Calculated properties

Calculations on gamma-iron oxyhydroxide [Cmcm, No. 63] with r²SCAN+U+rVV10 yield a mass per unit volume of 4.23 g/cm^3 and an energy relative to competing phases of 61 meV atom⁻¹. As measured, FeO2H (Cmcm) has a density of 4.09 g/cm³ (γ, lepidocrocite).

With r²SCAN, we obtain for intermetallic AgZn₃ [P6̄m2, No. 187] a mass per unit volume of 8.42 g/cm^3, an energy relative to competing phases of 19 meV atom⁻¹, a cohesive energy (E_coh) of 1.84 eV/atom and a density of states at the Fermi level of 0.23 per eV per atom.

With r²SCAN, we obtain for Fe2B7 [Pbam] a mass per unit volume of 4.83 g/cm^3, an energy relative to competing phases of 15 meV atom⁻¹, a cohesive energy (E_coh) of 5.95 eV/atom and a density of states at the Fermi level of 0.17 per eV per atom.

Calculations on Ba₃VO₆ (barium vanadium oxide) [P1̄, No. 2] with r²SCAN yield a mass per unit volume of 5.47 g/cm^3, an energy relative to competing phases of 263 meV atom⁻¹, a cohesive energy (E_coh) of 5.43 eV/atom and a density of states at the Fermi level of 0.21 per eV per atom.

Calculations on Ca2IrN2 [I4/mmm] with r²SCAN yield a mass per unit volume of 6.21 g/cm^3, an energy relative to competing phases of 2 meV atom⁻¹ and a density of states at the Fermi level of 0.39 per eV per atom.

Calculations on AlB2-type yttrium diboride with GGA-PBEsol yield a mass per unit volume of 5.17 g/cm^3, an energy relative to competing phases of -27 meV atom⁻¹ and a density of states at the Fermi level of 0.33 per eV per atom. Experiment gives it a density of 5.05 g/cm³ (AlB2 type, calculated from the unit cell).

Calculations on Cu4MnSe4 [R-3m] with r²SCAN yield a mass per unit volume of 5.95 g/cm^3, an energy relative to competing phases of 78 meV atom⁻¹, a cohesive energy (E_coh) of 3.50 eV/atom and a density of states at the Fermi level of 0.45 per eV per atom.

With r²SCAN, we obtain for Mn₅As₄ (manganese arsenide) [Cmc2₁, No. 36] a mass per unit volume of 6.13 g/cm^3, an energy relative to competing phases of 22 meV atom⁻¹, a cohesive energy (E_coh) of 3.48 eV/atom and a density of states at the Fermi level of 0.35 per eV per atom.

With r²SCAN, we obtain for niobium indium carbide MAX phase a mass per unit volume of 8.21 g/cm^3, an energy relative to competing phases of -48 meV atom⁻¹, a cohesive energy (E_coh) of 6.24 eV/atom and a density of states at the Fermi level of 0.42 per eV per atom. Measurements on it find a density of 8.3 g/cm³ (theoretical density from lattice parameters).

Calculations on Tb₂BC [C2/m, No. 12] with r²SCAN yield a mass per unit volume of 7.32 g/cm^3 and a density of states at the Fermi level of 0.40 per eV per atom.

With r²SCAN+U, we obtain for NiSO4 [Cmcm] a mass per unit volume of 4.00 g/cm^3 and an energy relative to competing phases of -102 meV atom⁻¹. As measured, it has a density of 4.01 g/cm³ (orthorhombic, 298 K).

With r²SCAN, we obtain for Ga₄Al₂O₉ (gallium aluminum oxide) [P1̄, No. 2] a mass per unit volume of 5.25 g/cm^3, an energy relative to competing phases of 4 meV atom⁻¹ and a cohesive energy (E_coh) of 5.43 eV/atom.

Calculations on Na4CuO3 [Cc] with r²SCAN+U yield a mass per unit volume of 2.93 g/cm^3 and an energy relative to competing phases of 29 meV atom⁻¹.

With r²SCAN, we obtain for FeNiP (iron nickel phosphide) [P6̄2m, No. 189] a mass per unit volume of 7.16 g/cm^3, an energy relative to competing phases of 12 meV atom⁻¹, a cohesive energy (E_coh) of 4.66 eV/atom and a density of states at the Fermi level of 0.42 per eV per atom.

Calculations on Tl₃AlF₆ (thallium hexafluoroaluminate) [R3̄, No. 148] with r²SCAN yield a mass per unit volume of 7.28 g/cm^3, an energy relative to competing phases of -17 meV atom⁻¹ and a cohesive energy (E_coh) of 4.24 eV/atom.

With r²SCAN+rVV10, we obtain for MnSn4 [I4/mmm] a mass per unit volume of 7.03 g/cm^3, an energy relative to competing phases of 42 meV atom⁻¹, a cohesive energy (E_coh) of 3.45 eV/atom and a density of states at the Fermi level of 0.38 per eV per atom.

With r²SCAN, we obtain for zinc-blende silicon carbide a mass per unit volume of 3.22 g/cm^3, an energy relative to competing phases of -299 meV atom⁻¹ and a cohesive energy (E_coh) of 6.44 eV/atom. In experiments on it, the density is 3.21 g/cm³ (3C) and the cohesive energy is 6.34 eV per atom (β (cubic)).

Calculations on Na₅Hf₂F₁₃ (sodium hafnium fluoride) [C2/m, No. 12] with r²SCAN yield a mass per unit volume of 4.55 g/cm^3, an energy relative to competing phases of -14 meV atom⁻¹ and a cohesive energy (E_coh) of 5.08 eV/atom.

Calculations on HoBr₃ (holmium bromide) [C2/m, No. 12] with r²SCAN+rVV10 yield a mass per unit volume of 4.97 g/cm^3. In experiments on HoBr3 (R-3), the density is 4.85 g/cm³.

Calculations on intermetallic Mn₂CoAl [F4̄3m, No. 216] with r²SCAN yield a mass per unit volume of 6.54 g/cm^3, an energy relative to competing phases of 29 meV atom⁻¹, a cohesive energy (E_coh) of 3.98 eV/atom and a density of states at the Fermi level of 0.22 per eV per atom.

Calculations on intermetallic Hf₃Cu₂Ga₄ [Cm, No. 8] with r²SCAN yield a mass per unit volume of 10.72 g/cm^3, an energy relative to competing phases of 19 meV atom⁻¹, a cohesive energy (E_coh) of 4.71 eV/atom and a density of states at the Fermi level of 0.42 per eV per atom.

With MS2, we obtain for intermetallic Sr₃Au₈ [Immm, No. 71] a mass per unit volume of 11.71 g/cm^3 and a density of states at the Fermi level of 0.32 per eV per atom.

With r²SCAN, we obtain for Cu₃Mo₂O₉ (copper molybdenum oxide) [P2₁/m, No. 11] a mass per unit volume of 4.42 g/cm^3, an energy relative to competing phases of 17 meV atom⁻¹ and a cohesive energy (E_coh) of 4.97 eV/atom.

With r²SCAN+rVV10, we obtain for C40 vanadium disilicide a mass per unit volume of 4.77 g/cm^3, an energy relative to competing phases of -133 meV atom⁻¹, a cohesive energy (E_coh) of 5.35 eV/atom and a density of states at the Fermi level of 0.53 per eV per atom. Experimentally, it has a density of 4.627 g/cm³ (X-ray).

Calculations on intermetallic LuPdZn [P6̄2m, No. 189] with r²SCAN yield a mass per unit volume of 10.35 g/cm^3, an energy relative to competing phases of 15 meV atom⁻¹, a cohesive energy (E_coh) of 4.05 eV/atom and a density of states at the Fermi level of 0.66 per eV per atom.

With r²SCAN, we obtain for Li3Ca2SbO6 [C2/m] a mass per unit volume of 3.80 g/cm^3, an energy relative to competing phases of 24 meV atom⁻¹ and a cohesive energy (E_coh) of 4.77 eV/atom.

Calculations on MgHg₂Se₃ (magnesium mercury selenide) [Imm2, No. 44] with r²SCAN+U yield a mass per unit volume of 6.46 g/cm^3 and an energy relative to competing phases of 17 meV atom⁻¹.

Calculations on KSbO3-type Ru₃Bi₃O₁₁ with r²SCAN yield a mass per unit volume of 9.10 g/cm^3, an energy relative to competing phases of -7 meV atom⁻¹, a cohesive energy (E_coh) of 4.59 eV/atom and a density of states at the Fermi level of 0.21 per eV per atom. Measurements on it find a density of 8.8 g/cm³ (Bi3GaSb2O11 type, directly measured, not X-ray density).

Calculations on Y(NO₃)₃ (yttrium nitrate) [P2₁/c, No. 14] with r²SCAN yield a mass per unit volume of 2.75 g/cm^3, an energy relative to competing phases of -100 meV atom⁻¹ and a cohesive energy (E_coh) of 4.42 eV/atom.

With r²SCAN, we obtain for intermetallic Sm₃CoGa₂ [Pnma, No. 62] a mass per unit volume of 7.51 g/cm^3, an energy relative to competing phases of 47 meV atom⁻¹ and a density of states at the Fermi level of 0.76 per eV per atom.

Calculations on intermetallic CrGa₄ [Im3̄m, No. 229] with r²SCAN yield a mass per unit volume of 6.26 g/cm^3, an energy relative to competing phases of -49 meV atom⁻¹, a cohesive energy (E_coh) of 3.07 eV/atom and a density of states at the Fermi level of 0.08 per eV per atom.

With r²SCAN, we obtain for ZrTi2 [P6/mmm] a mass per unit volume of 5.27 g/cm^3, an energy relative to competing phases of 33 meV atom⁻¹, a cohesive energy (E_coh) of 4.99 eV/atom and a density of states at the Fermi level of 0.80 per eV per atom.